Within RPBE on rescaled r²SCAN geometries, the Ti-F complex (substitutional Ti and off-center substitutional F on two Mo sites) in molybdenum (Im-3m, cubic) (108-site supercell, pair separation 2.06 Å, lattice-site separation 3.15 Å, 4 common host neighbors, F coordinated by 4 Mo) (remark: the same calculation in r2SCAN missed its lab check on indium's pairs in Cu and Ag; may include binding to the vacancy beside F) is found to have a binding energy (positive for attraction) of 0.327 eV. The Co-P pair (Co on Cu's site and P on Cu's site) in Cu (Fm-3m) (108-site supercell, 4.38 Å apart, on lattice sites 4.37 Å apart, sharing 2 host neighbours) was studied in PBEsol on rescaled r²SCAN geometries (remark: the same calculation in r2SCAN missed its lab check on indium's pairs in Cu and Ag), where its binding energy (positive for attraction) equals 0.042 eV. Within r²SCAN+rVV10, one zirconium atom on an unsupported, defect-free monolayer of GaSe (remark: this method missed its lab check; may not be converged; the atom pulls one of the sheet's from its place) is found to have a binding energy at the most stable site, relative to the free atom (positive = bound) of 4.67 eV, a transition-state energy for penetration relative to the free atom of -2.49 eV, a most favorable site energy measured from bulk zirconium of 1.29 eV and an energy at the through-sheet saddle point with respect to bulk zirconium of 3.47 eV. The substitutional-interstitial Mo-C pair (Mo on the Ru site) in ruthenium (P63/mmc, hexagonal) (supercell of 96 sites, pair distance 2.06 Å, 4 shared host neighbours, C with 5 neighbouring Ru) was studied in RPBE on rescaled r²SCAN geometries (remark: not checked against measurements), where its binding energy (positive for attraction) equals 0.191 eV. one S atom on suspended monolayer hexagonal BN with a single B vacancy, its 3 rim atoms substituted with O was studied in rev-vdW-DF2 on r²SCAN+rVV10 geometries (remark: barely checked against measurements), where its binding energy at the most stable site (relative to the free atom, positive if bound) equals 1.01 eV and its ΔE vs a pristine-sheet adatom (deepest site) equals -0.04 eV. one Br atom on a suspended h-BN monolayer with a B-centred tetravacancy (the B and its three nearest neighbours removed) was studied in HSE06-D3(BJ) on r²SCAN+rVV10 geometries (remark: barely checked against measurements), where its binding energy at the most stable site (relative to the free atom, positive if bound) equals 1.66 eV, its adsorption energy vs ½ Br2 at the lowest-energy site equals -0.51 eV and its ΔE vs a pristine-sheet adatom (deepest site) equals -1.24 eV. The Pt-C complex (substitutional Pt and off-center substitutional C on two Ni sites) in nickel monosilicide (Pnma, orthorhombic) (MnP-type lattice, 96-site supercell, 3.47 Å apart on sites 3.34 Å apart, with 1 host neighbour(s) in common, C next to 4 Si and 1 Ni) was studied in RPBE on rescaled r²SCAN geometries (remark: not checked against measurements; may include binding to the vacancy beside C; the interaction reaches far, so further shells and periodic images may matter), where its binding energy (positive for attraction) equals 0.099 eV. Within rev-vdW-DF2 on r²SCAN+rVV10 geometries, one Pb atom on free-standing monolayer 1H-MoSe2 with two Se vacancies, one in each face and as close as they can be (remark: the same calculation in r2SCAN+rVV10 missed its lab check) is found to have a binding energy at the most stable site, relative to the free atom (positive = bound) of 2.98 eV and a ΔE at the most stable site, relative to an adatom on the defect-free sheet of -1.91 eV. The defect pair of interstitial oxygen and off-center fluorine substituting for ruthenium in ruthenium aluminide (Pm-3m, cubic) (CsCl structure type, 108 lattice sites, pair separation 2.50 Å, no common host nearest neighbours, F with 2 Al and 1 Ru nearest neighbours, O with 2 Al and 1 Ru) was studied in r2SCAN (remark: not checked against measurements; may include binding to the vacancy beside F), where its binding energy (positive for attraction) equals 1.197 eV. A pair of Mn atoms, each substituting for Rh, in rhodium metal (Fm-3m, cubic) (supercell with 108 lattice sites) was studied in RPBE on rescaled r²SCAN geometries (remark: the same calculation in r2SCAN missed its lab check on indium's pairs in Cu and Ag), where its binding energy of the lowest-energy configuration found (positive = attractive) equals -0.002 eV. Within r2SCAN, the Mn-Mn pair (Mn on Ir's site) in Ir (Fm-3m) (108-site supercell) (remark: this method missed its lab check on indium's pairs in Cu and Ag) is found to have a binding energy of the lowest-energy configuration found (positive = attractive) of -0.017 eV. Within HSE06+rVV10 on r²SCAN+rVV10 geometries, single Pb atom on free-standing monolayer 1H-WSe2 with a V_WSe3 vacancy complex (one W and three neighbouring Se, cut from the upper face) (remark: the same calculation in r2SCAN+rVV10 missed its lab check) is found to have a binding energy at the most stable site, relative to the free atom (positive = bound) of 3.34 eV, a transition-state energy for penetration relative to the free atom of -2.08 eV, a ΔE at the most stable site, relative to an adatom on the defect-free sheet of -2.39 eV and an energy at the through-sheet saddle point with respect to an adatom on the defect-free sheet of -1.13 eV.